First-principles data

plasma-free ALD of Ru metal on Ru(10$\bar{1}$5) with bis(cyclopentadienyl)ruthenium(II) and NH$_{3}$, doses: 10 Pa for 2 s then 100 Pa for 10 s, with 5 s purges
functional: a mean-field microkinetic model on RPBE//rev-vdW-DF2 (worse than guessing on published processes)
remark: this model missed its lab check; every site acts as a step edge in the model; the precursor already loosens a ligand as it lands; the model has no sink for the precursor's carbon, so any that stays limits growth; no growth of Ru, with solid C favoured; that may be false, as this functional puts deposition too far uphill
net Ru GPC at 100 °C: 0.00 atoms/nm²
net Ru GPC at 200 °C: 0.00 atoms/nm²
net Ru GPC at 300 °C: 0.00 atoms/nm²

thermal ALD of RuSi using Ru(CO)$_{5}$ followed by SiH$_{2}$I$_{2}$ on Ru/Si-terminated CsCl-type RuSi(110), doses: 10 Pa for 2 s then 100 Pa for 10 s, with 5 s purges
functional: a mean-field microkinetic model on RPBE//rev-vdW-DF2 (worse than guessing on published processes)
remark: this model missed its lab check; growth from the precursor alone may be false; the model has no sink for the precursor's carbon, so any that stays limits growth; some by-products' volatility is assumed; unlimited, CVD-like growth from an endless supply of gas, off the film's composition
net Ru GPC at 200 °C: 170 atoms/nm²
net Si GPC at 200 °C: 260 atoms/nm²
net Ru GPC at 300 °C: 1300 atoms/nm²
net Si GPC at 300 °C: 1900 atoms/nm²
net Ru GPC at 400 °C: 560 atoms/nm²
net Si GPC at 400 °C: 830 atoms/nm²